First-principles data

HSE06 gives the sodium silver iridium chloride NaAgIrCl6 (P-31c, No. 163) a calculated smallest direct gap of 0.85 eV.
HSE06 predicts that K2SeBr2Cl4 (I4/mmm) has a calculated smallest direct gap of 3.04 eV and a calculated energy gap including spin-orbit interaction of 2.53 eV.
HSE06 gives the potassium gold hydride K2AuH5 (I4mm, No. 107) a calculated smallest direct gap of 2.60 eV, a calculated energy gap including spin-orbit interaction of 2.51 eV and a calculated minimum direct band gap with spin-orbit coupling of 2.61 eV.
HSE06 predicts that hexagonal potassium bismuthide (P63cm, No. 185) has a calculated smallest direct gap of 0.53 eV and a calculated energy gap including spin-orbit interaction of 0.00 eV.
HSE06 predicts that the lithium rhodium neptunium selenide Li3RhNp2Se6 (C2/m, No. 12) has a calculated smallest direct gap of 1.20 eV.
HSE06 predicts that Sr5(AsO4)3Cl (P63/m, No. 176) has a calculated smallest direct gap of 6.05 eV and a calculated energy gap including spin-orbit interaction of 5.96 eV.
HSE06 predicts that Ni5CrO4(BO3)2 (Pmc21, No. 26) has a calculated smallest direct gap of 1.26 eV.
r²SCAN predicts that Li3SnSiO4(BO3) (P21/m, No. 11) has a calculated smallest direct gap of 4.52 eV and a calculated energy gap including spin-orbit interaction of 4.49 eV.
HSE06 gives the silver copper fluoride AgCu2F6 (P21/c, No. 14) a calculated smallest direct gap of 2.86 eV.
r²SCAN+U+rVV10 predicts that CdMnH2Cl8 (C2/m, No. 12) has a calculated smallest direct gap of 1.03 eV.
HSE06 gives PdN2F3 (C2/m) a calculated smallest direct gap of 2.65 eV.
HSE06 predicts that Ba5Ge2N6 (C2/c, No. 15) has a calculated smallest direct gap of 2.28 eV and a calculated energy gap including spin-orbit interaction of 2.26 eV.